Relaxed structures from a DFT study of O on Sb's site at the Sb core of the 30° Shockley partial in AlSb (F-43m)

They can include metastable forms and reference structures, such as a clean host or a free molecule. Learned potentials proposed many of the starting structures, and made any amorphous part.

The defect in the dipole's cell (Al288OSb287, net moment 1 μB), relaxed in r2SCAN:
576
Lattice="23.3494 -21.4254 1.0394 22.1577 21.4254 -0.9375 0 0 17.4789" pbc="T T T"
Sb 13.609 10.242 -0.402
Al 16.15 11.13 -0.263
Al 31.3 11.159 -0.315
Sb 18.728 6.687 -0.215
Sb 26.314 6.674 -0.177
Al 21.258 7.563 -0.177
Al 28.828 7.568 -0.233
Sb 21.222 10.236 -0.189
Sb 28.792 10.244 -0.232
Al 23.747 11.117 -0.181
Sb 16.18 13.814 -0.234
Al 18.719 14.701 -0.153
Al 26.255 14.674 -0.171
Al 26.391 4 -0.119
Sb 23.739 13.791 -0.14
Sb 26.304 17.345 -0.091
Sb 18.799 17.379 -0.061
Al 24.008 0.435 0.033
Al 16.615 0.476 0.029
Al 21.342 18.282 -0.033
Sb 14.15 -0.436 0.103
Al 29.272 -3.119 0.249
Sb 31.911 -7.567 0.418
Sb 34.468 -3.908 0.415
Al 34.443 -6.614 0.523
Al 11.421 -6.329 0.623
Sb 9.087 -7.609 0.673
O 10.978 -4.507 0.722
Al 6.662 -3.216 0.762
Al 37.03 -3.058 0.911
Sb 6.726 -0.521 0.947
Al 4.285 0.463 1.052
Sb 44.906 -0.462 1.17
Al 42.406 0.453 1.235
Sb 4.631 3.121 1.318
Sb 37.198 -0.395 1.367
Al 7.214 3.945 1.39
Sb 7.253 6.639 1.493
Al 37.575 4.106 1.616
Sb 37.608 6.775 1.656
Al 9.792 7.531 1.697
Sb 12.428 3.018 1.824
Sb 35.073 3.27 1.811
Al 32.586 7.633 1.81
Sb 32.557 10.296 1.844
Al 12.342 11.167 1.758
Al 14.955 3.977 1.947
Sb 14.902 6.661 1.864
Sb 30.094 6.687 1.942
Sb 17.422 10.239 1.935
Sb 10.518 -0.912 1.987
Al 30.162 4.008 2.005
Sb 22.52 6.664 2.016
Al 25.041 7.546 2.009
Al 17.438 7.559 1.958
Sb 24.997 10.216 2.001
Al 19.955 11.127 1.995
Al 27.513 11.094 1.963
Sb 19.97 13.806 2.036
Sb 27.468 13.758 2.009
Sb 32.746 -0.449 2.12
Sb 20.073 3.11 2.062
Sb 27.657 3.108 2.069
Al 22.597 3.992 2.078
Al 22.499 14.695 2.058
Sb 22.569 17.372 2.149
Al 25.098 18.271 2.124
Sb 25.306 -0.461 2.214
Al 12.823 0.384 2.248
Al 20.241 0.442 2.234
Al 27.818 0.435 2.178
Sb 15.234 -3.995 2.347
Al 10.436 -3.628 2.284
Al 17.787 -3.117 2.331
Sb 17.73 -0.445 2.28
Sb 20.404 -18.291 2.395
Al 22.927 -17.392 2.357
Sb 22.992 -14.715 2.439
Al 25.522 -13.832 2.449
Al 22.982 -6.689 2.439
Sb 22.924 -4.016 2.364
Al 25.449 -3.132 2.373
Al 17.967 -13.789 2.504
Sb 25.545 -11.153 2.478
Sb 17.966 -11.118 2.528
Al 28.081 -10.273 2.526
Al 20.486 -10.242 2.478
Sb 20.458 -7.569 2.454
Sb 28.072 -7.592 2.494
Al 15.368 -6.661 2.513
Sb 30.567 -4.014 2.476
Al 33.094 -3.075 2.531
Al 12.878 -10.163 2.629
Sb 12.818 -7.453 2.635
Al 30.605 -6.692 2.577
Al 35.059 0.729 2.618
Sb 33.166 -11.194 2.686
Sb 35.715 -7.558 2.74
Al 7.806 -6.793 2.869
Sb 7.891 -4.143 2.9
Al 38.264 -6.697 2.981
Al 8.233 0.325 3.008
Sb 38.33 -4.016 3.071
Al 40.895 -3.136 3.173
Sb 3.093 -0.472 3.24
Al 0.599 0.455 3.303
Sb 41.154 -0.464 3.402
Al 38.656 0.416 3.504
Sb 8.536 2.989 3.553
Sb 38.8 3.122 3.749
Al 36.345 7.676 3.845
Al 11.085 3.888 3.94
Sb 11.077 6.596 3.911
Al 33.87 4.19 4.007
Sb 33.825 6.831 4
Al 13.608 7.545 4.025
Sb 13.609 10.242 3.969
Al 28.828 7.561 4.134
Sb 28.786 10.23 4.136
Al 16.147 11.137 4.109
Al 31.294 11.137 4.052
Sb 16.171 13.822 4.142
Sb 16.254 3.106 4.173
Sb 31.429 3.112 4.176
Al 18.789 3.997 4.229
Al 26.386 3.991 4.248
Sb 18.72 6.672 4.157
Sb 26.315 6.665 4.191
Al 21.25 7.557 4.195
Sb 21.223 10.233 4.181
Al 23.748 11.12 4.191
Sb 23.75 13.797 4.234
Al 18.711 14.704 4.224
Al 26.268 14.687 4.212
Al 31.524 0.414 4.329
Sb 23.873 3.102 4.271
Sb 18.779 17.382 4.325
Sb 26.363 17.366 4.274
Al 21.32 18.282 4.348
Sb 21.534 -0.457 4.407
Sb 29.024 -0.462 4.408
Al 16.407 0.445 4.439
Al 24.041 0.431 4.39
Sb 24.174 -18.292 4.536
Al 26.716 -17.4 4.547
Sb 19.086 -4.01 4.524
Al 21.618 -3.13 4.519
Al 19.147 -17.389 4.596
Sb 26.785 -14.722 4.637
Al 21.728 -13.819 4.631
Sb 24.252 -7.583 4.633
Al 19.176 -6.68 4.628
Sb 26.729 -4.029 4.58
Al 14.061 -3.159 4.605
Al 29.256 -3.126 4.625
Sb 13.885 -0.486 4.562
Sb 19.207 -14.708 4.671
Al 29.33 -13.852 4.701
Sb 29.362 -11.163 4.722
Sb 21.743 -11.141 4.66
Al 24.271 -10.259 4.658
Al 16.694 -10.226 4.713
Sb 16.654 -7.556 4.683
Al 26.784 -6.704 4.663
Sb 14.168 -11.076 4.789
Al 31.9 -10.261 4.844
Sb 31.916 -7.564 4.786
Sb 11.556 -4.037 4.75
Sb 34.489 -3.905 4.78
Al 11.617 -6.707 4.912
Al 34.451 -6.613 4.888
Sb 9.114 -7.626 5.024
Al 6.74 -3.179 5.148
Al 35.119 0.728 5.234
Al 37.074 -3.089 5.262
Sb 6.988 -0.5 5.255
Al 4.458 0.439 5.377
Sb 44.828 -0.46 5.566
Al 42.329 0.457 5.643
Sb 37.436 -0.46 5.718
Sb 4.653 3.112 5.676
Al 7.219 3.959 5.727
Sb 7.258 6.651 5.842
Al 37.599 4.117 5.949
Sb 37.609 6.786 6.012
Sb 35.117 3.246 6.135
Al 9.798 7.535 6.057
Al 12.342 11.172 6.127
Sb 12.405 3.039 6.216
Sb 14.898 6.662 6.239
Al 32.574 7.631 6.214
Sb 32.557 10.286 6.225
Al 14.948 3.978 6.327
Al 30.148 4.005 6.344
Sb 30.084 6.68 6.313
Al 17.437 7.558 6.327
Sb 17.423 10.239 6.302
Al 27.522 11.102 6.333
Sb 20.082 3.112 6.43
Sb 27.644 3.102 6.439
Al 22.603 3.995 6.447
Sb 22.525 6.668 6.384
Al 25.047 7.55 6.375
Sb 25.005 10.222 6.371
Al 19.958 11.126 6.364
Sb 19.976 13.804 6.403
Sb 27.508 13.77 6.377
Al 22.504 14.697 6.426
Sb 32.965 -0.389 6.471
Sb 22.588 17.374 6.508
Al 25.118 18.28 6.483
Sb 17.762 -0.458 6.583
Sb 25.271 -0.469 6.604
Al 20.261 0.444 6.568
Al 27.772 0.429 6.579
Al 22.912 -17.388 6.73
Sb 22.898 -4.019 6.722
Al 17.854 -3.13 6.725
Al 25.428 -3.139 6.738
Sb 20.385 -18.286 6.77
Sb 22.983 -14.711 6.811
Al 25.514 -13.822 6.819
Sb 25.544 -11.144 6.847
Al 20.479 -10.239 6.845
Sb 20.445 -7.566 6.82
Al 22.971 -6.692 6.807
Sb 15.35 -4.037 6.784
Sb 30.592 -3.992 6.838
Al 12.666 0.42 6.8
Al 17.968 -13.784 6.868
Sb 17.957 -11.113 6.892
Al 28.082 -10.265 6.895
Sb 28.08 -7.583 6.862
Al 15.411 -6.706 6.895
Al 30.615 -6.677 6.944
Al 33.125 -3.04 6.887
Al 12.922 -10.282 7.022
Sb 12.913 -7.626 7.035
Sb 33.168 -11.19 7.052
Sb 35.711 -7.554 7.112
Al 10.378 -3.3 7.137
Al 7.862 -6.786 7.237
Sb 7.876 -4.127 7.328
Al 38.258 -6.69 7.363
Sb 38.315 -4.007 7.471
Sb 3.139 -0.46 7.538
Al 40.877 -3.122 7.562
Al 0.638 0.456 7.621
Al 8.018 0.467 7.568
Sb 10.38 -0.689 7.807
Sb 41.058 -0.44 7.826
Al 38.552 0.503 7.966
Sb 8.473 3.097 7.954
Sb 38.776 3.187 8.138
Al 36.356 7.634 8.236
Al 11.062 3.92 8.322
Sb 11.068 6.62 8.285
Sb 13.611 10.251 8.338
Al 33.867 4.064 8.351
Sb 33.85 6.735 8.361
Al 13.605 7.556 8.395
Al 31.289 11.136 8.422
Sb 16.28 3.114 8.538
Sb 31.393 3.134 8.536
Sb 18.731 6.685 8.525
Al 28.822 7.551 8.507
Sb 28.786 10.222 8.506
Al 16.153 11.136 8.477
Sb 16.182 13.819 8.507
Al 31.61 0.471 8.616
Sb 23.871 3.102 8.645
Al 18.804 4.013 8.595
Al 26.386 3.993 8.621
Sb 26.307 6.665 8.563
Al 21.26 7.565 8.563
Sb 21.227 10.239 8.551
Al 23.753 11.123 8.56
Sb 23.756 13.799 8.602
Al 18.722 14.707 8.589
Al 26.277 14.684 8.575
Sb 29.101 -0.455 8.741
Sb 18.813 17.384 8.684
Sb 26.329 17.359 8.66
Al 21.362 18.284 8.72
Sb 21.491 -0.455 8.788
Al 24.003 0.43 8.773
Al 16.576 0.458 8.775
Sb 24.181 -18.291 8.895
Al 26.721 -17.397 8.903
Sb 19.118 -4.013 8.925
Sb 26.735 -4.023 8.939
Al 21.635 -3.127 8.902
Sb 14.123 -0.49 8.865
Al 19.143 -17.377 8.976
Sb 19.199 -14.697 9.046
Sb 26.788 -14.72 8.996
Al 21.723 -13.814 9.004
Sb 21.739 -11.136 9.03
Al 24.269 -10.256 9.028
Sb 24.251 -7.58 9.001
Al 19.185 -6.686 9.013
Al 26.786 -6.701 9.03
Al 14.133 -3.173 8.998
Al 29.266 -3.123 8.983
Al 29.334 -13.855 9.062
Sb 29.362 -11.166 9.088
Al 16.697 -10.246 9.097
Sb 16.67 -7.575 9.082
Sb 14.179 -11.124 9.211
Al 31.899 -10.263 9.212
Sb 31.911 -7.565 9.156
Sb 34.468 -3.905 9.154
Al 11.675 -6.852 9.266
Al 34.443 -6.612 9.261
Sb 11.701 -4.224 9.254
Sb 9.132 -7.637 9.398
Al 6.677 -3.157 9.538
Al 37.03 -3.054 9.65
Sb 6.714 -0.466 9.687
Al 4.264 0.475 9.794
Sb 44.911 -0.458 9.914
Al 42.409 0.456 9.976
Sb 37.199 -0.391 10.107
Sb 4.616 3.134 10.058
Al 7.183 4.001 10.13
Sb 7.242 6.68 10.232
Al 37.572 4.119 10.37
Sb 37.598 6.791 10.426
Al 9.792 7.543 10.437
Al 12.343 11.173 10.498
Sb 12.446 3.071 10.56
Sb 35.072 3.273 10.555
Sb 14.913 6.684 10.603
Al 32.583 7.626 10.551
Sb 32.563 10.284 10.583
Sb 10.456 -0.694 10.747
Al 14.972 4.007 10.685
Al 30.161 4.003 10.745
Sb 30.093 6.679 10.682
Al 17.449 7.573 10.696
Al 25.048 7.555 10.749
Sb 25.011 10.229 10.74
Sb 17.43 10.251 10.675
Al 19.964 11.135 10.734
Al 27.529 11.112 10.699
Sb 27.524 13.782 10.74
Sb 20.079 3.115 10.802
Sb 27.656 3.105 10.808
Al 22.602 3.999 10.818
Sb 22.526 6.672 10.756
Sb 19.98 13.814 10.774
Al 22.51 14.702 10.797
Sb 32.746 -0.448 10.86
Al 27.818 0.432 10.917
Sb 22.607 17.378 10.901
Al 25.149 18.273 10.897
Sb 25.308 -0.463 10.951
Sb 17.736 -0.449 11.017
Al 12.829 0.446 10.985
Al 20.243 0.447 10.973
Sb 20.403 -18.287 11.134
Al 22.926 -17.389 11.097
Sb 22.929 -4.018 11.092
Al 17.871 -3.121 11.116
Al 25.452 -3.135 11.107
Sb 22.99 -14.712 11.177
Al 25.521 -13.83 11.188
Sb 25.543 -11.151 11.215
Al 20.48 -10.242 11.222
Sb 20.453 -7.569 11.202
Sb 28.07 -7.594 11.232
Al 22.979 -6.691 11.181
Sb 15.371 -4.032 11.194
Sb 30.564 -4.014 11.213
Al 17.961 -13.787 11.251
Sb 17.958 -11.116 11.28
Al 28.08 -10.275 11.265
Al 15.41 -6.702 11.281
Al 30.603 -6.693 11.315
Al 33.091 -3.074 11.27
Sb 33.166 -11.184 11.425
Al 12.925 -10.266 11.433
Al 35.059 0.731 11.361
Sb 12.909 -7.607 11.478
Sb 35.715 -7.553 11.479
Al 10.446 -3.295 11.463
Al 7.88 -6.768 11.602
Al 38.264 -6.694 11.72
Sb 7.928 -4.106 11.67
Sb 38.331 -4.013 11.809
Al 8.189 0.439 11.753
Al 40.896 -3.134 11.911
Sb 3.103 -0.467 11.994
Al 0.606 0.454 12.049
Sb 41.155 -0.462 12.142
Al 38.657 0.416 12.245
Sb 8.508 3.069 12.297
Sb 38.802 3.122 12.493
Al 36.343 7.694 12.638
Al 11.08 3.905 12.676
Sb 11.077 6.609 12.651
Sb 33.825 6.838 12.746
Sb 13.611 10.249 12.708
Al 33.871 4.196 12.751
Al 13.609 7.553 12.764
Al 16.149 11.141 12.848
Al 31.302 11.151 12.785
Sb 16.259 3.111 12.908
Sb 31.43 3.115 12.919
Sb 18.724 6.678 12.896
Sb 26.32 6.672 12.93
Al 21.256 7.563 12.934
Al 28.834 7.569 12.872
Sb 21.231 10.24 12.92
Sb 28.795 10.24 12.873
Al 23.758 11.128 12.929
Sb 16.172 13.825 12.879
Al 26.291 14.698 12.938
Sb 23.88 3.109 13.011
Al 18.794 4.003 12.968
Al 26.391 3.998 12.987
Sb 23.768 13.807 12.967
Al 18.712 14.705 12.961
Sb 21.546 -0.452 13.143
Sb 29.025 -0.461 13.148
Al 24.049 0.438 13.127
Al 31.525 0.417 13.07
Sb 18.782 17.383 13.06
Sb 26.442 17.373 13.054
Al 21.323 18.282 13.083
Al 16.41 0.448 13.166
Sb 24.173 -18.292 13.277
Al 19.148 -17.388 13.338
Al 26.713 -17.395 13.294
Sb 19.161 -4.013 13.29
Sb 26.73 -4.029 13.319
Al 21.671 -3.124 13.27
Sb 13.889 -0.487 13.283
Sb 19.209 -14.707 13.414
Sb 26.784 -14.718 13.379
Al 21.73 -13.82 13.373
Sb 21.744 -11.141 13.401
Al 24.272 -10.259 13.399
Sb 24.254 -7.583 13.374
Al 19.186 -6.684 13.391
Al 26.787 -6.705 13.404
Al 14.085 -3.165 13.37
Al 29.257 -3.125 13.364
Al 29.328 -13.846 13.454
Sb 29.361 -11.159 13.467
Al 16.696 -10.228 13.478
Sb 16.662 -7.562 13.473
Sb 31.915 -7.562 13.526
Sb 34.486 -3.905 13.519
Sb 14.163 -11.053 13.643
Al 31.9 -10.259 13.586
Al 11.628 -6.662 13.65
Al 34.449 -6.612 13.628
Sb 9.133 -7.612 13.777
Sb 11.599 -3.995 13.83
Al 6.851 -3.184 13.95
Al 37.071 -3.091 13.998
Sb 7.012 -0.498 13.999
Al 35.118 0.728 13.976
Al 4.477 0.435 14.133
Sb 44.831 -0.46 14.308
Al 42.331 0.456 14.383
Sb 4.655 3.11 14.419
Sb 37.434 -0.462 14.456
Al 7.219 3.96 14.496
Sb 7.259 6.65 14.599
Al 37.602 4.109 14.697
Sb 37.618 6.777 14.773
Al 9.799 7.535 14.803
Sb 12.391 3.022 14.948
Sb 35.118 3.247 14.877
Al 12.342 11.171 14.868
Sb 14.894 6.654 14.976
Al 32.584 7.657 14.956
Sb 17.421 10.236 15.04
Sb 32.562 10.321 14.969
Al 14.938 3.967 15.058
Al 30.153 4.019 15.084
Sb 22.53 6.675 15.124
Sb 30.094 6.699 15.053
Al 17.433 7.555 15.065
Al 25.051 7.556 15.114
Sb 25.01 10.227 15.11
Al 19.957 11.124 15.101
Al 27.528 11.108 15.069
Sb 19.976 13.802 15.138
Sb 27.499 13.775 15.111
Sb 32.964 -0.388 15.213
Sb 20.089 3.123 15.168
Sb 27.651 3.112 15.179
Al 22.61 4.003 15.185
Al 22.505 14.695 15.157
Sb 22.583 17.372 15.242
Al 25.114 18.274 15.214
Sb 25.277 -0.463 15.344
Sb 17.781 -0.439 15.311
Al 27.777 0.437 15.319
Al 20.279 0.457 15.302
Sb 20.389 -18.289 15.51
Al 22.916 -17.39 15.472
Sb 15.433 -4.011 15.502
Sb 22.923 -4.016 15.479
Al 17.925 -3.102 15.468
Al 25.446 -3.134 15.485
Al 12.664 0.399 15.524
Sb 22.987 -14.713 15.551
Al 17.974 -13.786 15.615
Al 25.517 -13.823 15.563
Sb 17.967 -11.115 15.646
Sb 25.547 -11.145 15.588
Al 28.084 -10.265 15.641
Al 20.488 -10.242 15.592
Sb 20.46 -7.569 15.572
Sb 28.082 -7.582 15.605
Al 22.984 -6.69 15.553
Sb 30.591 -3.991 15.579
Al 33.124 -3.04 15.627
Al 15.375 -6.669 15.657
Al 30.617 -6.676 15.685
Sb 33.167 -11.191 15.794
Al 12.878 -10.107 15.841
Sb 35.711 -7.555 15.852
Sb 12.801 -7.381 15.93
Al 7.842 -6.764 15.978
Al 38.257 -6.692 16.102
Sb 8.073 -4.122 16.134
Sb 38.311 -4.009 16.208
Al 40.873 -3.126 16.295
Sb 3.144 -0.466 16.281
Al 8.087 0.357 16.321
Al 0.643 0.454 16.363
Al 10.732 -3.578 16.544
Sb 10.46 -0.867 16.584
Sb 41.06 -0.447 16.563
Al 38.554 0.491 16.704
Sb 8.501 3.018 16.689
Sb 38.784 3.169 16.875
Sb 11.068 6.603 17.026
Al 36.348 7.66 16.971
Al 11.063 3.899 17.064
Al 33.869 4.07 17.09
Sb 33.85 6.745 17.099
Al 13.603 7.545 17.135
Sb 16.28 3.124 17.273
Sb 31.394 3.14 17.275
Al 18.805 4.017 17.333
Al 31.611 0.476 17.356
Sb 23.876 3.107 17.384
Sb 29.103 -0.451 17.482
Sb 21.495 -0.45 17.527
Sb 24.186 -18.293 17.637
Al 26.727 -17.404 17.648
Al 14.038 -3.099 17.557
Al 19.148 -17.384 17.716
Sb 26.79 -14.725 17.739
Al 21.73 -13.818 17.745
Sb 24.261 -7.58 17.744
Sb 19.13 -4.007 17.677
Sb 26.742 -4.02 17.688
Al 21.647 -3.12 17.652
Sb 19.209 -14.704 17.786
Al 29.337 -13.862 17.816
Sb 29.364 -11.171 17.835
Sb 21.75 -11.14 17.771
Al 24.276 -10.256 17.77
Al 16.697 -10.228 17.838
Sb 16.66 -7.557 17.821
Al 19.182 -6.681 17.751
Al 26.792 -6.697 17.773
Sb 14.17 -11.083 17.947
Al 31.899 -10.265 17.954
